Relaxed structures from a DFT study of Os on Ga's site in InGaZnO4 (P2/m); Ga and Zn ordered in rows

They can include metastable forms, forms that only their symmetry keeps from distorting, and reference structures, such as a clean host or a free molecule. Many lattices were held, and may come from another functional. Learned potentials proposed many of the starting structures, and made any amorphous part.

A supercell with the defect (23 Ga, 24 In, 96 O, 1 Os and 24 Zn atoms, net moment 1 μB), relaxed in HSE06:
168
Lattice="-6.6269 -7.6318 8.5523 -6.6422 7.5823 -8.6074 -3.3892 -9.5682 -8.6349" pbc="T T T"
O -9.932 -2.179 -14.985
O -13.351 -5.809 -12.822
O -6.692 -5.789 -12.784
O -8.346 -2.948 -12.779
O -10 -5.779 -12.681
O -11.649 -2.934 -12.683
O -10.041 -0.137 -12.73
O -8.327 2.802 -12.669
In -11.681 -4.849 -11.688
In -8.351 -4.84 -11.665
In -6.691 -1.961 -11.682
In -8.355 0.88 -11.668
In -10.011 -2.001 -11.629
O -11.711 -6.763 -10.69
O -6.715 -3.876 -10.673
O -8.352 -1.034 -10.661
O -8.358 -6.735 -10.548
O -10.013 -3.896 -10.548
Zn -11.687 -6.744 -8.705
Zn -5.032 -6.683 -8.655
Zn -6.69 -3.839 -8.692
Zn -8.34 -1.003 -8.68
Ga -6.71 -9.586 -8.614
Ga -8.366 -6.73 -8.608
Ga -10.022 -3.884 -8.606
Ga -5.035 -0.986 -8.617
Ga -6.681 1.849 -8.606
Ga -8.331 4.686 -8.6
O -13.406 -7.739 -8.42
O -6.751 -7.702 -8.401
O -8.402 -4.845 -8.41
O -10.059 -1.999 -8.423
O -6.713 3.727 -8.397
O -9.971 -7.652 -8.316
O -11.628 -4.803 -8.319
O -4.975 -4.727 -8.343
O -6.627 -1.903 -8.297
O -8.28 0.935 -8.295
O -15.091 -6.694 -6.572
O -13.379 -9.637 -6.48
O -6.729 -9.592 -6.457
O -8.392 -6.74 -6.462
O -10.046 -3.893 -6.464
O -11.689 -1.041 -6.462
O -9.951 -9.549 -6.37
O -11.623 -6.702 -6.371
O -4.976 -6.54 -6.387
O -13.259 -3.843 -6.363
O -3.406 -3.808 -6.444
O -5.052 -0.995 -6.431
O -6.697 1.833 -6.432
O -8.352 4.655 -6.429
O -6.624 -3.782 -6.339
O -8.271 -0.958 -6.338
O -9.917 1.879 -6.333
O -4.897 4.706 -6.301
Ga -14.912 -10.638 -6.155
Ga -8.336 -10.517 -6.17
Os -3.388 -7.801 -6.178
Ga -9.997 -7.664 -6.175
Ga -11.649 -4.819 -6.171
Zn -5.076 -10.58 -6.053
Zn -11.661 -10.546 -6.104
Zn -13.369 -7.683 -6.13
Zn -6.658 -7.634 -6.093
Zn -8.328 -4.8 -6.078
Ga -5 -4.705 -6.116
Zn -9.983 -1.956 -6.069
Ga -6.652 -1.909 -6.132
Ga -8.299 0.921 -6.131
Zn -3.345 -1.889 -6.034
Zn -4.991 0.931 -6.03
Zn -6.637 3.762 -6.033
O -8.343 -10.527 -4.232
O -10.004 -7.669 -4.237
O -11.65 -4.823 -4.232
O -5.008 -4.771 -4.178
O -13.295 -1.972 -4.222
O -6.656 -1.927 -4.188
O -8.303 0.917 -4.19
O -9.993 -13.386 -4.106
O -11.645 -10.531 -4.121
O -13.321 -7.669 -4.145
O -6.648 -7.642 -4.107
O -8.299 -4.786 -4.093
O -9.95 -1.94 -4.086
O -11.602 0.908 -4.081
O -3.318 -1.908 -4.047
O -4.96 0.947 -4.043
In -11.664 -12.445 -3.101
In -8.353 -12.43 -3.102
In -10.001 -9.571 -3.126
In -6.682 -9.565 -3.103
In -11.661 -6.726 -3.128
In -8.33 -6.709 -3.113
In -5.022 -6.703 -3.066
In -13.302 -3.88 -3.115
In -9.978 -3.862 -3.098
In -6.661 -3.836 -3.069
In -11.624 -1.013 -3.088
In -8.307 -0.989 -3.074
In -4.99 -0.973 -3.051
In -9.96 1.858 -3.076
In -3.347 -3.831 -3.049
In -1.673 -0.971 -3.044
In -6.638 1.874 -3.049
In -3.312 1.887 -3.026
O -11.681 -14.365 -2.096
O -6.71 -11.484 -2.099
O -8.355 -8.623 -2.115
O -10.008 -5.784 -2.113
O -3.376 -5.756 -2.063
O -11.655 -2.939 -2.105
O -5.02 -2.886 -2.054
O -6.666 -0.04 -2.055
O -8.362 -14.344 -1.978
O -9.995 -11.46 -2.012
O -11.659 -8.62 -2.01
O -13.307 -5.784 -1.998
O -6.668 -5.749 -1.964
O -8.313 -2.893 -1.96
O -9.953 -0.038 -1.961
O -5.041 -8.616 -1.941
O -1.676 -2.883 -1.934
O -3.319 -0.013 -1.919
Zn -6.689 -11.462 -0.116
Ga -10.011 -11.45 -0.07
Zn -8.326 -8.605 -0.129
Zn -9.97 -5.771 -0.128
Zn -3.349 -5.744 -0.079
Zn -11.609 -2.94 -0.121
Zn -4.99 -2.877 -0.071
Zn -13.255 -0.135 -0.116
Zn -6.635 -0.025 -0.071
Ga -8.38 -14.328 -0.049
Ga -5.035 -8.611 -0.008
Ga -6.673 -5.753 -0.02
Ga -8.317 -2.904 -0.019
Ga -9.964 -0.054 -0.021
O -8.412 -12.429 0.12
O -10.047 -9.572 0.133
O -11.693 -6.742 0.146
O -5.066 -6.728 0.188
O -6.705 -3.874 0.184
O -8.35 -1.022 0.193
O -1.731 -1.021 0.213
O -9.965 -15.336 0.263
O -6.636 -9.531 0.294
O -8.266 -6.678 0.28
O -9.902 -3.845 0.274
O -3.29 -3.81 0.308
O -11.528 -1.015 0.259
O -4.924 -0.938 0.323
O -6.69 -5.763 2.15
O -8.335 -2.919 2.147
O -8.251 -8.563 2.253
O -9.894 -5.736 2.25
O -4.913 -2.837 2.268
Ga -6.647 -9.544 2.444
Zn -8.352 -12.366 2.512
Ga -8.281 -6.691 2.455
Zn -4.991 -6.689 2.541
Ga -9.911 -3.868 2.46
Zn -6.628 -3.829 2.545
Ga -3.315 -3.827 2.477
O -8.293 -6.694 4.399
In -6.632 -5.737 5.525
O -6.654 -7.666 6.514
